{"compound": "V12CuGe3", "space_group": "Pmmm", "method": "DFT (PBEsol)", "density of states within about 0.4 eV of the Fermi energy [states/eV per atom]": 1.285}